Calculated properties

rhombohedral ordered In₀.₄Ga₀.₆Sb [R3m] by SevenNet-l3i5 (machine-learned potential) => formation energy -0.11 eV/atom